Na4LiI5 in R-3m, neutral I vacancy (site 1 of 3), 30-atom cell
functional: HSE06 hybrid DFT
mean outward relaxation of the nearest neighbours around the defect: -0.100 Å
largest displacement magnitude among host-lattice atoms: 0.100 Å

(001)-oriented Sc₂SbSe surface in Pnma, 20.2 Å film
functional: PET-OMat-S (machine-learned potential)
surface energy γ: 1.0 J m⁻²